Computed values

| Crystal | Space group | System | Theory | Remark | Electrical conductivity normalized to the bulk value for the same constant relaxation time | Percentage of ballistic conductance carried by majority-spin electrons [%] |
|---|---|---|---|---|---|---|
| cobalt | P6_3/mmc | freestanding [0001]-oriented nanowire, 1.05 nm in diameter,, longitudinal transport at 300 K, 33 atoms per period | RPBE on rescaled PBEsol geometries | not checked against measurements; a lower magnetic state may have been missed | 0.465 | 36 |